Simulation summary

* rhombohedral In4GaSb2As3 in R3m: PET-MAD-S 1.6 (machine-learned potential) VRH shear modulus G 24.01 GPa, aggregate Young's modulus Y (VRH) 62.12 GPa, elastic tensor component C11 82.83 GPa, elastic tensor component C12 33.42 GPa, elastic tensor component C13 29.71 GPa, elastic tensor component C33 101.1 GPa
* Sn2CGe in Pmn21: PET-MAD-S 1.6 (machine-learned potential) VRH shear modulus G 44.92 GPa, aggregate Young's modulus Y (VRH) 113.2 GPa